With RPBE, we obtain for GeSnO3 (Amm2) an electron effective mass m* of 0.36 m_e. With PBEsol, we obtain for a 2D slab of Ga2SeS (biaxial in-plane strain ε = +1%) a minimum optical phonon frequency ω_min at the Γ point (imaginary modes negative) of 60.43 cm⁻¹.